Simulation summary

According to r2SCAN+rVV10, single Sc atom on free-standing monolayer 1H-WS2 with one S of the top layer substituted by O (adsorption from the upper side, 81 sheet atoms per supercell) has an E_HOMO − E_vac (atom side) of -3.91 eV and a LUMO energy relative to the vacuum level on the atom's side of -3.54 eV.